{"formula": "hydroxylated α-cristobalite SiO₂(101) (single silanols, 4.9 OH/nm²)", "case": "C atom (in a molecule with no bond to the surface; bonded to 2 H and 2 C; one of 2 alike) of intact adsorbed (1,3-cyclohexadiene)(methylcyclopentadienyl)iridium, adsorption density 0.61 nm⁻²", "xc": "PBEsol ΔSCF on r2SCAN+rVV10 geometries", "remark": "not checked against measurements", "core-level C 1s binding-energy shift (relative to C bonded to 2 H and 2 C in gaseous Ir(MeCp)(chd)) [eV]": 0.11}
{"formula": "hydroxylated monoclinic HfO2(-111), with 2.3 terminal OH and 2.3 bridging OH per nm²", "case": "C atom (in C12H14Hf; bonded to 3 C and Hf; C-C 1.41 to 1.49 Å, C-Hf 2.61 Å) of the adsorbed product of the step O-H* + O-Hf(MeCp)2(OMe)* → (O)2Hf(MeCp)2* + MeOH (earlier: Hf(MeCp)2Me(OMe) binds at O-H and loses Me as CH4), coverage 0.76 per nm²", "xc": "r2SCAN ΔSCF on r2SCAN+rVV10 geometries", "remark": "not checked against measurements; the product may have lower forms", "core-level C 1s binding-energy shift (relative to C bonded to 3 C and Hf in gaseous Hf(MeCp)2Me(OMe)) [eV]": 0.11}
{"formula": "H-terminated Si(110) (one H per top-layer Si atom)", "case": "C atom (in C5H3F6O2; bonded to H, O and 2 C) of reacted hexafluoroacetylacetone (enol) (turned into C5H3F6O2 (with H from the slab, on Si)), adsorption density 0.80 nm⁻²", "xc": "HSE06 ΔSCF on r2SCAN+rVV10 geometries", "remark": "not checked against measurements; other products may be lower", "chemical shift in C 1s binding energy against C bonded to O and 2 C in gaseous 1,1,1,5,5,5-hexafluoro-2,4-pentanedione (bonds of 1.23, 1.43 and 1.54 Å to heavy atoms) [eV]": -2.59}
{"formula": "4H-silicon carbide", "case": "Sc_Si-Fᵢ associate, 4H polytype, charge -2, on the Si site with 4 C at 1.88 to 1.89 Å, atom: C with 3 Si at 1.77 to 1.87 Å, 1 Sc at 2.15 Å and 1 F at 2.25 Å, 2.1 Å from the defect", "xc": "PBEsol ΔSCF on r2SCAN geometries", "remark": "such values missed their lab check", "C 1s core-level shift relative to the same site in the perfect crystal [eV]": -2.06, "ΔEB(C 1s) relative to the perfect-crystal C site average [eV]": -2.09}
{"formula": "clean (1̄11)-oriented monoclinic ZrO₂ surface", "case": "C atom (bonded to 3 H and N; C-N 1.43 Å; one of 7 alike) of intact adsorbed Sn(NMe2)4, adsorption density 0.75 nm⁻²", "xc": "HSE06 ΔSCF on r2SCAN+rVV10 geometries", "remark": "not checked against measurements", "C 1s core-level shift relative to C bonded to 3 H and N in gas-phase Sn(NMe2)4 [eV]": -0.87}